With r2SCAN meta-GGA, we obtain for Li4Br2IClF4 in Amm2 an electron effective mass of 2.05 m_e.

With r2SCAN meta-GGA, we obtain for Hf2TiZr6Ag3 in Cmmm (-1.5% biaxial strain in the (001) plane) (remark: without LO-TO splitting) a highest zone-center phonon of 213 cm-1.

Calculations on α-MgH2 in P4_2/mnm (at 3 GPa) with r2SCAN meta-GGA yield an elastic constant C33 of 160.1 GPa, an elastic constant C44 of 44.80 GPa, a Poisson's ratio (Hill average) of 0.242, a longitudinal speed of sound in a polycrystal of 8.760 km/s, a transverse speed of sound in a polycrystal of 5.109 km/s and an elastic Debye temperature of 797.7 K.

Calculations on orthorhombic TiNbCSi in Pmm2 with vdW-DF2 yield a density of states within about 0.2 eV of the Fermi level of 0.629 states/eV per atom.

Calculations on rhombohedral YAl2CNO in R-3m with HSE06 hybrid DFT yield a computed band gap of 1.00 eV.

Calculations on NiAs-type ScTe with DFT-LDA (remark: without LO-TO splitting) yield a highest zone-center phonon of 236 cm-1.

With DFT (PBEsol), we obtain for tetragonal Li2TlPO4 in I-42m (-1.5% uniaxial strain parallel to [100]) a volume of 12.3 Å³/atom.

With rVV10, we obtain for triclinic Bi2SnSe5 in P1 a volume of 33.3 Å³/atom.

With HSE06 hybrid DFT, we obtain for tetragonal Co2MnAl in P4/mmm (remark: doubtful) a lowest optical phonon at the zone centre (negative if imaginary) of 120.3 cm⁻¹.

Calculations on Y3Pt2Ga in P4/mmm with HSE12s yield a computed band gap of 0.00 eV.

With HSE06 hybrid DFT, we obtain for KRbTl2O2 in Cm a computed band gap of 1.90 eV.

Calculations on cubic AgSnSb in F-43m with DFT (PBEsol) yield a bulk modulus of 68 GPa.

Calculations on trigonal Fe5Sn in P-3m1 with HSE06 hybrid DFT yield a formation energy of -0.01 eV/atom.

As measured, MgGeO3 (phase not stated) has a formation enthalpy of -1208.3 kJ/mol (298 K). With r2SCAN+D3(BJ), we obtain for monoclinic MgGeO3 in P2_1/m a formation energy of -2.37 eV/atom.

With DFT (PBEsol), we obtain for hexagonal Zr3CoNi2Zn3 in P-62m (remark: without LO-TO splitting) a highest zone-center phonon of 235 cm-1.

With r2SCAN+rVV10, we obtain for monoclinic ordered CdI0.5Cl1.5 in Cm (remark: without LO-TO splitting) a highest zone-center phonon of 226 cm-1.